Relaxed structures from a DFT study of these cases:
- an O vacancy with added Se near the interface of amorphous SiO2 on amorphous InGaZnO4
- an O vacancy near the interface of amorphous SiO2 on amorphous InGaZnO4

They can include metastable forms and reference structures, such as a clean host or a free molecule. Learned potentials proposed many of the starting structures, and made any amorphous part.

A periodic cell (Ga20In20O149SeSi35Zn20, charge +1, net moment 1 μB), relaxed in r2SCAN:
245
Lattice="11 0 0 0 11 0 0 0 26.3236" pbc="T T T"
O 6.889 4.545 0.004
Si 9.328 10.081 0.113
O 4.749 10.285 0.082
O 7.634 9.969 0.181
O 6.73 1.892 0.402
O 9.778 0.551 0.453
O 1.558 7.473 0.507
Zn 8.848 2.147 0.591
O 4.65 3.75 0.576
Zn 0.459 5.785 0.575
Ga 6.289 0.157 0.722
O 2.167 2.497 0.725
O 2.093 10.413 0.805
In 5.412 5.803 0.918
O 9.552 6.022 0.987
O 6.636 7.484 1.16
O 10.012 9.039 1.183
In 8.633 7.572 1.881
Ga 0.938 8.725 1.878
Zn 3.019 3.874 1.958
In 1.906 0.997 2.186
O 9.076 3.222 2.176
O 1.09 4.731 2.182
O 6.073 10.795 2.49
O 4.319 5.41 2.674
Zn 4.638 9.377 2.659
Ga 10.723 3.604 2.843
O 2.741 8.454 2.814
O 0.003 7.47 3.069
O 0.752 10.24 3.141
O 6.036 2.842 3.162
O 0.491 2.02 3.349
O 3.527 10.935 3.309
O 3.175 2.547 3.442
Zn 7.888 2.462 3.452
Zn 3.698 6.998 3.734
O 8.189 8.547 3.666
Ga 5.574 4.51 3.763
Zn 7.428 10.287 3.84
O 7.034 5.631 3.889
Zn 0.842 5.905 3.884
In 5.048 1.212 3.992
Ga 2.277 9.831 4.13
O 8.584 0.817 4.226
O 5.167 8.235 4.232
O 10.399 4.519 4.479
In 10.665 0.593 4.653
Zn 6.867 7.412 4.839
In 10.001 8.171 4.76
O 2.453 6.136 4.944
Ga 2.569 2.208 5.156
In 8.434 4.923 5.315
O 6.2 10.912 5.273
O 1.773 0.559 5.4
O 4.795 4.576 5.434
O 7.315 3.141 5.589
O 2.7 9.015 5.689
O 8.641 6.937 5.822
O 10.581 9.827 5.766
O 4.271 1.891 5.922
Zn 5.061 9.347 5.931
O 0.255 7.001 6.077
In 7.928 1.197 6.345
O 10.116 1.829 6.317
O 1.876 3.554 6.28
Zn 10.873 3.62 6.286
Ga 3.186 4.959 6.268
Ga 1.968 7.515 6.487
Ga 5.663 3.484 6.7
O 6.227 7.953 6.887
O 9.465 4.741 7.231
In 2.021 10.473 7.238
O 3.236 6.435 7.401
Ga 10.035 6.586 7.437
O 8.167 10.473 7.511
O 6.152 1.829 7.617
Zn 10.038 9.781 7.631
O 4.279 10.143 7.566
Ga 4.521 0.966 7.663
O 6.534 4.895 7.69
O 3.995 3.904 7.887
Ga 7.523 8.777 7.905
Zn 5.334 6.606 8.044
O 1.623 8.585 8.141
O 2.76 1.248 8.242
Zn 10.372 1.625 8.333
O 9.227 8.049 8.27
Ga 2.399 3.031 8.435
O 0.335 10.95 8.439
O 8.503 2.223 8.471
Ga 7.96 4.027 8.566
O 0.469 6.098 8.681
O 0.567 3.202 8.782
Ga 6.85 1.478 9.399
In 2.314 6.982 9.39
O 4.382 7.632 9.495
Ga 10.823 4.678 9.619
O 6.884 9.035 9.635
O 5.059 0.713 9.689
In 4.805 9.614 9.726
Zn 4.879 4.133 9.793
O 8.985 5.026 9.774
O 6.652 3.292 9.983
Zn 0.932 9.666 9.976
O 3.154 3.062 10.239
O 6.281 6.057 10.479
O 3.487 5.577 10.586
O 2.859 10.11 10.713
Ga 8.053 6.24 10.805
O 10.335 10.404 10.83
O 7.632 0.696 10.88
In 3.11 1.127 10.887
In 8.394 9.684 10.924
O 1.405 8.019 11.075
O 0.515 5.003 11.316
Ga 4.784 6.735 11.319
O 9.723 2.539 11.443
Zn 2.374 4.275 11.523
O 9.107 7.558 11.469
Ga 10.567 0.932 11.837
In 7.689 2.587 11.88
O 1.264 1.647 11.951
O 4.758 8.475 12.065
In 0.158 6.943 12.34
O 5.705 2.592 12.568
Zn 10.635 3.821 12.606
In 2.705 8.974 12.71
O 7.554 9.454 12.844
Se 7.724 5.053 12.873
O 3.584 1.027 12.966
O 4.491 5.704 13.139
O 9.897 0.035 13.395
O 2.118 6.902 13.434
O 2.373 4.181 13.463
Zn 8.486 7.887 13.536
Si 5.038 1.457 13.564
Ga 5.751 9.16 13.556
O 5.923 0.107 13.666
O 10.202 5.523 13.674
O 10.371 8.369 13.711
O 1.338 10.162 13.74
Zn 7.901 0.155 13.825
Si 3.021 5.642 13.916
In 1.904 1.977 13.983
O 8.203 2.058 14.076
O 10.846 2.666 14.13
Si 10.807 9.877 14.141
In 5.547 4.141 14.288
O 6.665 7.75 14.466
O 4.066 9.203 14.515
O 4.798 2.334 14.89
Si 9.476 2.525 14.998
Si 9.764 5.455 15.259
O 3.391 5.587 15.501
O 8.653 6.622 15.534
O 9.111 4.011 15.56
O 6.316 5.314 15.704
Si 7.001 6.74 15.713
O 10.346 10.016 15.704
O 2.021 2.021 15.967
O 0.083 5.675 16.139
Si 4.037 9.687 16.084
O 9.75 1.536 16.239
O 5.38 10.564 16.28
O 2.731 10.538 16.471
O 7.888 10.778 16.459
Si 9.499 10.998 16.669
Si 2.434 1.01 17.128
O 4.412 3.756 17.06
Si 3.571 5.118 17.06
O 6.632 7.46 17.105
O 4.175 8.457 17.108
Si 6.498 0.177 17.249
O 6.29 1.78 17.377
O 2.085 4.924 17.678
Si 0.577 5.507 17.664
Si 4.947 2.521 17.944
Si 5.224 7.524 17.912
O 3.754 1.434 17.989
O 4.427 6.126 17.993
O 1.247 0.911 18.217
O 9.906 10.743 18.198
O 0.571 7 18.293
O 10.563 4.55 18.488
O 6.447 10.54 18.735
Si 10.902 0.703 19.058
O 10.058 2.067 19.282
O 5.345 3.083 19.414
O 5.686 8.097 19.361
O 2.598 8.118 19.621
Si 1.154 7.389 19.739
Si 10.326 3.576 19.762
Si 5.846 9.626 19.924
O 3.118 4.002 20.423
O 4.324 9.993 20.361
O 0.264 0.038 20.474
O 0.158 8.402 20.509
O 1.343 6.029 20.58
O 0.65 3.515 20.672
Si 4.698 3.849 20.668
O 9.105 4.119 20.701
O 5.254 5.364 20.858
Si 3.324 8.838 20.889
Si 1.774 4.567 21.091
Si 0.597 9.729 21.345
O 6.722 9.786 21.262
O 2.166 9.585 21.733
O 4.047 7.667 21.764
O 4.96 3.009 22.023
Si 5.012 6.405 22.074
Si 8.821 3.961 22.287
O 6.481 6.953 22.424
O 7.538 3.026 22.537
O 1.928 4.689 22.688
O 10.812 9.825 22.73
Si 6.74 10.365 22.795
O 6.06 0.831 22.887
O 8.894 8.036 22.86
Si 6.103 2.43 23
O 10.163 3.414 23.002
O 8.539 5.401 23.045
O 8.317 10.601 23.129
Si 7.849 6.877 23.234
O 4.378 5.552 23.329
Si 9.425 9.472 23.427
O 6.063 9.362 23.844
Si 2.929 5.042 23.892
O 5.773 2.896 24.521
Si 10.576 3.422 24.574
O 2.363 6.33 24.715
O 0.745 2.334 24.819
O 2.978 3.683 24.791
O 7.569 6.918 24.844
O 9.705 9.414 25.009
O 2.999 0.908 25.131
O 2.842 9.072 25.068
O 10.912 4.912 25.173
O 9.138 3.155 25.32
Si 2.253 2.355 25.427
In 8.713 5.255 25.623
In 6.183 8.451 25.64
Si 2.757 7.56 25.695
Si 3.153 10.458 25.895
Si 5.953 3.211 26.094
O 4.311 7.268 26.177

A periodic cell (Ga20In20O149SeSi35Zn20, charge +1, net moment 1 μB), relaxed in r2SCAN:
245
Lattice="11 0 0 0 11 0 0 0 26.3236" pbc="T T T"
O 6.883 4.558 0.003
Si 9.322 10.094 0.117
O 4.741 10.296 0.093
O 7.628 9.981 0.186
O 6.723 1.905 0.397
O 9.772 0.564 0.457
O 1.556 7.484 0.512
Zn 8.842 2.161 0.592
O 4.645 3.764 0.577
Zn 0.457 5.797 0.578
Ga 6.284 0.171 0.725
O 2.162 2.506 0.73
O 2.085 10.422 0.81
In 5.41 5.815 0.923
O 9.55 6.034 0.992
O 6.635 7.495 1.165
O 10.009 9.052 1.186
In 8.633 7.584 1.887
Ga 0.936 8.739 1.881
Zn 3.018 3.885 1.961
In 1.905 1.008 2.192
O 9.075 3.235 2.178
O 1.09 4.743 2.184
O 6.072 10.81 2.494
O 4.318 5.421 2.679
Zn 4.636 9.391 2.661
Ga 10.722 3.616 2.845
O 2.739 8.466 2.819
O 0.001 7.484 3.073
O 0.752 10.254 3.146
O 6.036 2.855 3.165
O 3.525 10.947 3.313
O 0.49 2.034 3.353
O 3.177 2.56 3.447
Zn 7.888 2.475 3.454
Zn 3.698 7.011 3.738
O 8.188 8.561 3.67
Ga 5.574 4.523 3.768
Zn 7.427 10.301 3.843
O 7.034 5.644 3.891
Zn 0.843 5.919 3.884
In 5.047 1.226 3.995
Ga 2.276 9.842 4.135
O 8.583 0.83 4.228
O 5.166 8.249 4.233
O 10.399 4.535 4.48
In 10.665 0.606 4.656
Zn 6.866 7.425 4.841
In 10 8.182 4.767
O 2.452 6.15 4.947
Ga 2.571 2.222 5.161
In 8.435 4.938 5.318
O 6.199 10.927 5.277
O 1.775 0.573 5.406
O 4.797 4.59 5.44
O 7.314 3.157 5.594
O 2.701 9.027 5.694
O 8.638 6.951 5.827
O 10.582 9.84 5.768
O 4.274 1.903 5.929
Zn 5.062 9.36 5.933
O 0.254 7.014 6.087
In 7.926 1.212 6.347
O 10.114 1.849 6.313
O 1.878 3.568 6.283
Zn 10.876 3.64 6.286
Ga 3.186 4.973 6.271
Ga 1.968 7.528 6.493
Ga 5.665 3.499 6.707
O 6.228 7.967 6.886
O 9.464 4.754 7.232
In 2.034 10.488 7.242
O 3.235 6.448 7.405
Ga 10.04 6.596 7.451
O 8.172 10.486 7.508
O 6.159 1.846 7.628
Zn 10.043 9.797 7.634
O 4.283 10.158 7.57
Ga 4.533 0.979 7.669
O 6.534 4.91 7.699
O 3.997 3.919 7.892
Ga 7.528 8.789 7.9
Zn 5.337 6.621 8.047
O 1.628 8.599 8.15
O 2.775 1.262 8.263
Zn 10.379 1.641 8.318
O 9.231 8.065 8.273
Ga 2.403 3.048 8.444
O 0.346 10.971 8.429
O 8.51 2.234 8.479
Ga 7.966 4.041 8.568
O 0.471 6.107 8.692
O 0.571 3.213 8.782
Ga 6.865 1.491 9.416
In 2.318 6.989 9.397
O 4.387 7.643 9.497
Ga 10.832 4.682 9.636
O 6.883 9.051 9.628
O 5.078 0.718 9.699
In 4.808 9.622 9.734
Zn 4.886 4.152 9.796
O 8.993 5.04 9.775
O 6.659 3.309 9.986
Zn 0.935 9.672 9.963
O 3.155 3.081 10.249
O 6.292 6.078 10.497
O 3.505 5.589 10.586
O 2.859 10.122 10.715
Ga 8.068 6.239 10.823
O 10.315 10.403 10.783
O 7.664 0.721 10.906
In 3.12 1.141 10.867
In 8.386 9.675 10.923
O 1.409 8.042 11.08
O 0.544 5.015 11.315
Ga 4.79 6.752 11.333
O 9.732 2.6 11.45
O 9.12 7.561 11.482
Zn 2.422 4.289 11.564
Ga 10.514 0.952 11.754
O 1.242 1.588 11.915
In 7.689 2.636 11.89
O 4.762 8.501 12.063
In 0.171 6.945 12.336
O 5.681 2.595 12.548
Zn 10.758 3.81 12.644
In 2.705 9.014 12.71
O 7.56 9.442 12.845
Se 7.684 5.081 12.889
O 3.586 0.995 12.954
O 4.482 5.757 13.149
O 9.885 0.052 13.344
O 2.336 4.27 13.472
O 2.119 6.99 13.459
Si 5.034 1.46 13.553
Zn 8.502 7.89 13.556
Ga 5.748 9.169 13.561
O 5.924 0.108 13.65
O 10.222 5.526 13.661
O 10.406 8.404 13.697
Zn 7.891 0.176 13.766
O 1.331 10.27 13.784
Si 3.001 5.701 13.922
In 1.785 1.617 13.979
O 8.197 2.068 14.064
O 10.854 2.62 14.142
Si 10.78 9.917 14.131
In 5.482 4.152 14.297
O 6.648 7.779 14.495
O 4.047 9.232 14.514
O 4.828 2.317 14.894
Si 9.468 2.53 14.991
Si 9.773 5.466 15.237
O 9.118 4.024 15.535
O 3.396 5.643 15.508
O 8.654 6.638 15.489
O 6.319 5.315 15.689
Si 6.998 6.743 15.711
O 10.307 10.054 15.684
O 2.035 1.948 15.925
O 0.072 5.696 16.141
Si 4.036 9.679 16.096
O 9.715 1.557 16.252
O 5.36 10.583 16.285
O 2.719 10.494 16.528
O 7.866 10.782 16.487
Si 9.47 0.018 16.678
O 4.389 3.766 17.033
Si 2.431 0.991 17.136
Si 3.564 5.141 17.056
O 6.664 7.426 17.132
O 4.212 8.432 17.09
Si 6.476 0.194 17.259
O 6.277 1.798 17.382
O 2.078 4.945 17.675
Si 0.566 5.52 17.664
Si 4.93 2.541 17.931
Si 5.247 7.509 17.923
O 3.745 1.447 17.986
O 4.436 6.118 18.011
O 1.238 0.938 18.221
O 9.908 10.75 18.196
O 0.55 7.009 18.3
O 10.56 4.552 18.486
O 6.419 10.558 18.745
Si 10.896 0.715 19.061
O 10.045 2.074 19.289
O 5.323 3.115 19.397
O 5.689 8.103 19.368
O 2.581 8.118 19.627
Si 1.132 7.397 19.747
Si 10.32 3.583 19.765
Si 5.832 9.633 19.931
O 3.109 4.035 20.43
O 4.307 9.991 20.364
O 0.264 0.049 20.474
O 0.139 8.415 20.514
O 1.311 6.038 20.592
O 0.646 3.518 20.674
Si 4.69 3.87 20.664
O 9.102 4.133 20.703
O 5.259 5.378 20.863
Si 3.308 8.838 20.894
Si 1.759 4.58 21.099
Si 0.586 9.741 21.349
O 6.706 9.797 21.27
O 2.152 9.586 21.74
O 4.035 7.67 21.77
O 4.956 3.019 22.011
Si 5.006 6.414 22.081
Si 8.816 3.975 22.288
O 6.47 6.969 22.438
O 7.532 3.04 22.537
O 1.914 4.699 22.697
O 10.799 9.846 22.732
Si 6.727 10.379 22.802
O 6.05 0.846 22.889
O 8.886 8.051 22.862
Si 6.095 2.445 22.997
O 10.156 3.428 23.005
O 8.533 5.415 23.045
O 8.304 10.614 23.136
Si 7.843 6.89 23.239
O 4.37 5.556 23.331
Si 9.414 9.488 23.431
Si 2.92 5.05 23.896
O 6.05 9.38 23.854
O 5.763 2.913 24.517
Si 10.571 3.434 24.576
O 2.361 6.339 24.722
O 0.737 2.344 24.823
O 2.971 3.69 24.794
O 7.569 6.932 24.85
O 9.697 9.428 25.012
O 2.991 0.916 25.136
O 2.838 9.082 25.073
O 10.907 4.923 25.177
O 9.131 3.168 25.321
Si 2.246 2.363 25.431
In 8.709 5.268 25.628
In 6.18 8.463 25.646
Si 2.755 7.569 25.7
Si 3.147 10.467 25.901
Si 5.946 3.225 26.091
O 4.309 7.279 26.182

A periodic cell (Ga20In20O149SeSi35Zn20, charge +2), relaxed in r2SCAN:
245
Lattice="11 0 0 0 11 0 0 0 26.3236" pbc="T T T"
O 6.886 4.544 0.018
Si 9.331 10.077 0.132
O 4.743 10.273 0.098
O 7.637 9.957 0.203
O 6.731 1.887 0.418
O 9.785 0.537 0.516
Zn 8.854 2.136 0.543
O 1.548 7.469 0.508
O 4.652 3.74 0.594
Zn 0.441 5.788 0.563
Ga 6.289 0.147 0.725
O 2.159 2.487 0.727
O 2.095 10.396 0.807
In 5.39 5.799 0.912
O 9.531 6.017 0.984
O 6.588 7.499 1.17
O 10.005 9.02 1.199
In 8.587 7.573 1.84
Zn 3.023 3.853 1.948
Ga 0.933 8.712 1.873
O 9.09 3.206 2.147
In 1.909 0.98 2.176
O 1.086 4.714 2.175
O 6.061 10.792 2.5
Zn 4.613 9.365 2.632
O 4.3 5.404 2.686
Ga 10.725 3.584 2.83
O 2.729 8.44 2.828
O 0.03 7.444 3.077
O 0.752 10.236 3.128
O 6.035 2.832 3.185
O 3.516 10.918 3.331
O 0.512 2.018 3.372
Zn 7.877 2.41 3.353
O 3.184 2.535 3.454
Zn 3.677 6.988 3.75
O 8.171 8.51 3.666
Ga 5.545 4.497 3.772
Zn 0.863 5.868 3.844
Zn 7.419 10.258 3.829
O 7.01 5.615 3.9
In 5.041 1.197 3.994
Ga 2.259 9.813 4.144
O 8.563 0.809 4.205
O 5.149 8.235 4.228
O 10.391 4.477 4.489
In 10.645 0.563 4.596
In 9.982 8.094 4.74
Zn 6.846 7.395 4.823
O 2.418 6.124 4.979
Ga 2.556 2.156 5.153
In 8.415 4.878 5.281
O 6.215 10.909 5.291
O 1.748 0.516 5.42
O 4.771 4.571 5.451
O 7.27 3.134 5.646
O 2.691 8.982 5.704
O 10.576 9.78 5.683
O 8.642 6.892 5.846
O 4.26 1.847 5.935
Zn 5.046 9.342 5.916
O 0.217 7.021 6.152
In 7.863 1.173 6.331
O 1.836 3.494 6.288
Zn 10.823 3.504 6.263
Ga 3.14 4.912 6.266
O 10.063 1.698 6.359
Ga 1.946 7.495 6.524
Ga 5.639 3.467 6.716
O 6.19 7.934 6.853
O 9.419 4.633 7.211
In 2.072 10.428 7.262
O 3.221 6.393 7.428
Ga 9.995 6.45 7.424
O 8.16 10.323 7.445
Zn 10.022 10.101 7.451
O 4.314 10.095 7.604
Ga 4.529 0.922 7.686
O 6.139 1.808 7.655
O 6.479 4.897 7.752
O 3.952 3.859 7.863
Zn 5.251 6.559 7.902
Ga 7.449 8.705 7.942
O 1.684 8.549 8.19
O 2.77 1.203 8.262
Zn 10.345 1.63 8.426
Ga 2.355 2.978 8.406
O 0.366 10.939 8.433
O 8.47 2.188 8.516
O 8.798 7.486 8.498
Ga 7.95 4.015 8.579
O 0.44 6.068 8.7
O 0.538 3.172 8.792
In 2.352 6.934 9.429
Ga 6.808 1.509 9.47
O 4.565 7.525 9.541
O 5.066 0.676 9.729
Ga 10.823 4.641 9.675
O 6.955 9.026 9.717
Zn 4.802 4.039 9.753
O 8.978 5 9.816
In 4.83 9.564 9.824
O 6.609 3.346 9.98
Zn 0.929 9.662 10.007
O 3.103 3.041 10.213
Ga 8.354 6.735 10.168
O 3.612 5.522 10.594
O 2.863 10.102 10.72
O 10.365 10.551 10.794
In 3.1 1.118 10.905
O 7.639 0.794 10.951
In 8.433 9.826 11.037
O 6.672 6.16 11.075
O 1.446 8.009 11.064
O 0.586 5.042 11.313
O 9.755 2.66 11.439
Ga 4.836 6.732 11.401
O 9.235 7.706 11.405
Zn 2.407 4.261 11.543
Ga 10.585 1.044 11.871
In 7.72 2.742 11.887
O 1.291 1.722 11.972
O 4.773 8.524 12.053
In 0.171 6.99 12.361
O 5.712 2.628 12.519
Zn 10.679 3.915 12.647
Se 7.544 5.382 12.565
In 2.708 9.013 12.75
O 7.566 9.474 12.9
O 3.598 1.049 12.965
O 4.47 5.793 13.142
O 9.856 0.087 13.363
Si 5.05 1.514 13.544
O 2.387 4.234 13.478
O 2.112 6.964 13.464
Zn 8.466 7.852 13.52
Ga 5.753 9.216 13.582
O 5.937 0.165 13.672
O 10.239 5.579 13.658
O 10.354 8.427 13.701
O 1.309 10.23 13.698
Zn 7.888 0.232 13.881
Si 3.011 5.701 13.944
In 1.935 2.019 14.011
O 8.203 2.178 14.024
O 10.856 2.691 14.123
Si 10.781 9.934 14.121
In 5.594 4.208 14.193
O 6.587 7.797 14.5
O 4.048 9.263 14.508
O 4.795 2.428 14.841
Si 9.474 2.608 14.98
Si 9.785 5.537 15.225
O 8.65 6.702 15.444
O 9.109 4.1 15.506
O 3.406 5.64 15.514
O 6.391 5.308 15.643
Si 6.996 6.77 15.699
O 10.344 10.105 15.682
O 2.017 2.035 15.989
O 0.069 5.752 16.149
Si 4.033 9.717 16.094
O 9.7 1.613 16.222
O 5.369 10.608 16.269
O 7.874 10.831 16.417
O 2.723 10.551 16.499
Si 9.483 0.068 16.653
O 4.401 3.782 17.068
Si 3.563 5.144 17.071
O 6.652 7.423 17.126
O 4.211 8.47 17.088
Si 6.49 0.213 17.241
Si 2.43 1.027 17.155
O 6.282 1.813 17.373
O 2.069 4.952 17.667
Si 0.566 5.552 17.671
Si 5.237 7.534 17.92
O 3.755 1.457 18.002
Si 4.942 2.553 17.953
O 4.42 6.148 18.006
O 1.238 0.936 18.238
O 9.881 10.802 18.179
O 0.578 7.036 18.313
O 10.546 4.591 18.482
O 6.459 10.557 18.719
Si 10.881 0.738 19.065
O 10.043 2.107 19.28
O 5.352 3.112 19.421
O 5.696 8.121 19.361
O 2.608 8.154 19.63
Si 10.313 3.616 19.757
Si 1.168 7.417 19.757
Si 5.861 9.651 19.92
O 3.115 4.007 20.419
O 4.342 10.024 20.361
O 0.222 0.059 20.478
O 0.168 8.422 20.532
O 1.37 6.056 20.594
O 0.641 3.549 20.66
Si 4.696 3.874 20.673
O 9.096 4.161 20.703
O 5.234 5.396 20.864
Si 3.331 8.882 20.895
Si 1.776 4.582 21.088
O 6.74 9.807 21.259
Si 0.596 9.762 21.352
O 2.171 9.644 21.725
O 4.049 7.71 21.78
O 4.96 3.042 22.033
Si 5.002 6.436 22.081
Si 8.82 3.985 22.287
O 6.477 6.968 22.438
O 7.539 3.05 22.544
O 1.929 4.678 22.689
O 10.819 9.847 22.745
Si 6.744 10.385 22.792
O 6.064 0.851 22.875
O 8.895 8.053 22.882
Si 6.105 2.448 22.998
O 10.168 3.434 22.99
O 8.538 5.416 23.073
O 8.317 10.617 23.149
Si 7.845 6.896 23.247
O 4.368 5.579 23.338
Si 9.431 9.492 23.439
O 6.055 9.391 23.846
Si 2.924 5.044 23.89
O 5.777 2.894 24.53
Si 10.577 3.425 24.559
O 2.34 6.323 24.718
O 0.742 2.335 24.817
O 2.979 3.687 24.801
O 7.559 6.933 24.859
O 9.717 9.437 25.023
O 2.998 0.904 25.138
O 2.836 9.068 25.064
O 10.902 4.909 25.178
O 9.131 3.15 25.293
Si 2.252 2.355 25.423
In 8.703 5.251 25.603
In 6.158 8.453 25.624
Si 2.742 7.554 25.687
Si 3.149 10.451 25.89
Si 5.954 3.208 26.1
O 4.294 7.262 26.173

A periodic cell (Ga20In20O149SeSi35Zn20, charge +3, net moment 1 μB), relaxed in r2SCAN:
245
Lattice="11 0 0 0 11 0 0 0 26.3236" pbc="T T T"
Si 9.332 10.07 0.14
O 4.753 10.264 0.114
O 7.641 9.957 0.246
O 6.746 1.885 0.369
O 9.803 0.531 0.497
Zn 8.875 2.131 0.506
O 1.581 7.469 0.515
O 4.674 3.729 0.555
Zn 0.468 5.795 0.567
Ga 6.291 0.159 0.726
O 2.177 2.5 0.736
O 2.099 10.398 0.813
In 5.422 5.78 0.889
O 9.56 6.011 1.002
O 6.633 7.466 1.163
O 10.028 9.021 1.202
In 8.618 7.569 1.866
Ga 0.947 8.732 1.87
Zn 3.05 3.867 1.95
O 9.125 3.206 2.112
In 1.897 0.994 2.175
O 1.104 4.729 2.19
O 6.054 10.844 2.509
Zn 4.602 9.418 2.634
O 4.333 5.417 2.679
Ga 10.737 3.606 2.835
O 2.73 8.473 2.835
O 0.033 7.468 3.093
O 0.75 10.269 3.135
O 6.062 2.878 3.207
Zn 7.896 2.429 3.305
O 3.502 10.962 3.345
O 0.536 2.052 3.406
O 3.203 2.585 3.48
Zn 3.7 7.015 3.723
O 8.186 8.544 3.678
Ga 5.578 4.543 3.794
Zn 0.876 5.891 3.843
Zn 7.418 10.291 3.824
O 7.043 5.662 3.915
In 5.031 1.252 3.994
O 8.568 0.847 4.206
O 5.155 8.281 4.224
Ga 2.254 9.842 4.154
O 10.39 4.492 4.504
In 10.645 0.594 4.612
Zn 6.852 7.443 4.822
In 9.99 8.114 4.762
O 2.44 6.158 4.966
Ga 2.542 2.198 5.163
In 8.436 4.926 5.31
O 6.211 10.965 5.287
O 1.738 0.563 5.457
O 4.818 4.655 5.488
O 7.283 3.207 5.69
O 2.699 9.023 5.712
O 10.61 9.8 5.687
O 4.255 1.912 5.946
O 8.647 6.936 5.894
Zn 5.044 9.392 5.91
O 0.224 6.997 6.161
In 7.831 1.212 6.314
O 1.832 3.543 6.322
Zn 10.806 3.537 6.282
Ga 3.155 4.957 6.26
O 10.028 1.733 6.393
Ga 1.944 7.529 6.5
Ga 5.677 3.544 6.755
O 6.198 7.986 6.857
O 9.412 4.674 7.283
In 2.078 10.469 7.289
O 3.213 6.436 7.429
Zn 10.02 10.178 7.429
O 8.16 10.357 7.415
Ga 10.009 6.485 7.464
O 4.304 10.184 7.577
Ga 4.531 1.014 7.671
O 6.163 1.886 7.675
O 3.957 3.914 7.875
O 6.466 4.924 7.898
Zn 5.242 6.62 7.885
Ga 7.469 8.742 7.948
O 1.619 8.575 8.153
O 2.758 1.285 8.289
Zn 10.325 1.682 8.449
Ga 2.344 3.071 8.4
O 0.351 10.997 8.447
O 8.811 7.521 8.547
O 8.465 2.242 8.641
Ga 7.976 4.063 8.686
O 0.424 6.121 8.789
O 0.534 3.209 8.853
In 2.344 7.013 9.418
Ga 6.8 1.58 9.527
O 4.538 7.656 9.475
O 5.048 0.777 9.684
Zn 4.816 4.139 9.732
O 6.951 9.119 9.704
Ga 10.866 4.677 9.762
In 4.829 9.691 9.779
O 9.012 5.01 9.963
Zn 0.829 9.668 9.959
O 6.577 3.375 10.146
O 3.083 3.127 10.246
Ga 8.401 6.769 10.209
O 2.742 10.128 10.474
O 3.659 5.627 10.573
In 2.985 1.146 10.713
O 10.284 10.581 10.807
O 6.681 6.269 10.988
O 7.507 0.83 11.079
O 1.43 8.062 11.086
In 8.356 9.876 11.085
Ga 4.859 6.953 11.265
O 0.688 5.007 11.411
O 9.243 7.682 11.514
O 9.663 2.659 11.564
Zn 2.557 4.364 11.63
Ga 10.524 1.049 11.909
O 4.817 8.787 11.925
O 1.297 1.619 12.08
In 7.59 2.738 12.072
In 0.23 6.997 12.408
O 3.764 0.455 12.54
In 2.76 9.253 12.611
Zn 10.725 3.856 12.681
Se 7.164 5.488 12.661
O 5.591 2.574 12.921
O 7.577 9.453 12.971
O 4.62 6.403 13.065
O 9.871 0.06 13.428
Si 4.853 1.195 13.469
O 2.964 4.49 13.528
O 2.123 7.156 13.525
Zn 8.513 7.853 13.534
O 10.186 5.545 13.602
Ga 5.729 9.194 13.581
O 10.416 8.413 13.778
O 1.328 10.3 13.834
O 5.954 0.102 13.88
Si 3.263 6.092 13.9
Zn 7.9 0.184 14.024
O 8.227 2.123 14.089
In 1.782 1.479 14.163
O 10.902 2.668 14.187
Si 10.781 9.92 14.204
O 4.007 9.269 14.508
O 3.932 1.883 14.646
In 4.819 3.811 14.557
O 6.494 7.854 14.626
O 6.449 5.1 14.829
Si 9.501 2.577 15.024
Si 9.743 5.5 15.169
O 8.538 6.608 15.319
O 9.129 4.066 15.544
O 3.645 5.868 15.51
Si 6.878 6.557 15.483
O 10.348 10.087 15.76
O 1.62 1.71 16.146
O 10.984 5.827 16.113
Si 4.039 9.598 16.118
O 9.689 1.602 16.286
O 5.354 10.49 16.374
O 7.872 10.832 16.409
Si 9.482 0.062 16.715
O 2.752 10.392 16.662
O 4.428 3.811 16.783
Si 3.524 5.208 17.018
O 6.476 6.714 17.023
O 4.288 8.265 16.979
Si 6.485 0.199 17.234
O 6.182 1.809 17.215
Si 2.325 0.851 17.284
O 2.019 4.867 17.43
Si 0.531 5.53 17.6
Si 4.882 2.57 17.841
O 3.655 1.555 17.932
Si 5.242 7.338 17.889
O 4.269 6.054 18.162
O 9.844 10.77 18.24
O 0.642 6.986 18.278
O 10.564 4.553 18.442
O 1.307 0.669 18.52
O 6.538 10.648 18.748
Si 10.843 0.654 19.186
O 5.299 3.251 19.231
O 5.879 8.107 19.161
O 10.084 2.079 19.265
O 2.645 8.111 19.577
Si 10.344 3.592 19.738
Si 1.207 7.382 19.73
Si 5.94 9.608 19.849
O 4.399 9.947 20.218
O 3.138 3.997 20.43
O 0.213 8.395 20.496
O 0.021 0.011 20.643
O 0.678 3.523 20.627
Si 4.729 3.898 20.607
O 1.398 6.028 20.573
O 9.137 4.146 20.684
O 5.268 5.411 20.82
Si 3.362 8.868 20.824
Si 1.791 4.562 21.094
O 6.759 9.715 21.224
Si 0.606 9.704 21.386
O 2.215 9.679 21.623
O 4.091 7.714 21.723
O 5.085 2.992 21.889
Si 5.018 6.428 22.059
Si 8.87 3.967 22.275
O 6.485 6.946 22.444
O 7.619 2.994 22.527
O 1.915 4.666 22.693
Si 6.826 10.344 22.745
O 6.138 0.809 22.807
O 10.937 9.659 22.836
Si 6.17 2.408 22.937
O 8.918 8.002 22.864
O 10.23 3.446 22.974
O 8.417 10.573 23.03
O 8.546 5.385 23.054
Si 7.86 6.861 23.243
O 4.358 5.551 23.281
Si 9.475 9.425 23.435
O 6.165 9.384 23.847
Si 2.925 5.04 23.883
O 5.785 2.866 24.458
Si 10.612 3.431 24.552
O 2.37 6.329 24.709
O 0.765 2.332 24.824
O 2.995 3.685 24.792
O 7.586 6.91 24.854
O 9.661 9.403 25.031
O 2.856 9.07 25.068
O 3.021 0.906 25.154
O 10.933 4.912 25.183
O 9.157 3.154 25.266
Si 2.272 2.357 25.431
In 8.735 5.248 25.617
In 6.208 8.445 25.632
Si 2.772 7.554 25.69
Si 3.162 10.449 25.901
Si 5.965 3.197 26.034
O 4.328 7.259 26.162
O 6.896 4.532 26.274
